First-principles data

Formula, Space group, Case, Functional, Cell volume per atom [A^3/atom]
Zr₃AlN, Cmcm, biaxially strained by -0.8% in the (010) plane, r2SCAN meta-GGA, 17.3
Y₃InS₆, Cmc2₁, uniaxially strained by -0.75% along [100], GGA-PBEsol, 22.7